{"compound": "MgSbAsO6", "space_group": "P-31c", "method": "r2SCAN", "V_zz(Mg) [×10²¹ V/m²]": -0.088, "(V_xx − V_yy)/V_zz at the Mg site": 0.00, "absolute value of the nuclear quadrupole coupling constant of magnesium [MHz]": 0.426, "highest NQR transition frequency for Mg [MHz]": 0.128, "V_zz(Sb) [×10²¹ V/m²]": 6.80, "(V_xx − V_yy)/V_zz at the Sb site": 0.00}
{"compound": "C₆H₁₂K₂MnN₈O₁₆", "space_group": "P1̄, no. 2", "method": "r2SCAN+U+rVV10", "V_zz(K) [×10²¹ V/m²]": 0.87, "(V_xx − V_yy)/V_zz at the K site": 0.40, "absolute value of the nuclear quadrupole coupling constant of potassium [MHz]": 1.27, "highest NQR transition frequency for K [MHz]": 0.653, "V_zz(Mn) [×10²¹ V/m²]": 4.75, "(V_xx − V_yy)/V_zz at the Mn site": 0.28}
{"compound": "Al₃Zn₅Y₂", "space_group": "Ibam, no. 72", "method": "r2SCAN", "V_zz(Y) [×10²¹ V/m²]": 3.87, "(V_xx − V_yy)/V_zz at the Y site": 0.00}
{"compound": "WMgGdNaO₆", "space_group": "P2₁, no. 4", "method": "r2SCAN", "V_zz(Na) [×10²¹ V/m²]": -0.70, "(V_xx − V_yy)/V_zz at the Na site": 0.73, "absolute value of the nuclear quadrupole coupling constant of sodium [MHz]": 1.75, "highest NQR transition frequency for Na [MHz]": 0.949, "V_zz(Gd) [×10²¹ V/m²]": -11.5, "(V_xx − V_yy)/V_zz at the Gd site": 0.09}
{"compound": "KCeCl5", "space_group": "C2/c", "method": "r2SCAN+rVV10", "V_zz(K) [×10²¹ V/m²]": -0.99, "(V_xx − V_yy)/V_zz at the K site": 0.62, "absolute value of the nuclear quadrupole coupling constant of potassium [MHz]": 1.45, "highest NQR transition frequency for K [MHz]": 0.770, "V_zz(Ce) [×10²¹ V/m²]": 17.5, "(V_xx − V_yy)/V_zz at the Ce site": 0.33}
{"compound": "ScCdKBr₆", "space_group": "P3̄1c, no. 163", "method": "r2SCAN+rVV10", "V_zz(K) [×10²¹ V/m²]": -0.37, "(V_xx − V_yy)/V_zz at the K site": 0.00, "absolute value of the nuclear quadrupole coupling constant of potassium [MHz]": 0.544, "highest NQR transition frequency for K [MHz]": 0.272, "V_zz(Cd) [×10²¹ V/m²]": 0.24, "(V_xx − V_yy)/V_zz at the Cd site": 0.00}
{"compound": "K2PbNp3S8", "space_group": "R3m", "method": "r2SCAN+rVV10", "V_zz(Pb) [×10²¹ V/m²]": -0.30, "(V_xx − V_yy)/V_zz at the Pb site": 0.41}
{"compound": "KLiPbCl4", "space_group": "P21/m", "method": "r2SCAN+rVV10", "V_zz(K) [×10²¹ V/m²]": -1.02, "(V_xx − V_yy)/V_zz at the K site": 0.59, "absolute value of the nuclear quadrupole coupling constant of potassium [MHz]": 1.49, "highest NQR transition frequency for K [MHz]": 0.788, "V_zz(Li) [×10²¹ V/m²]": -0.027, "(V_xx − V_yy)/V_zz at the Li site": 0.51}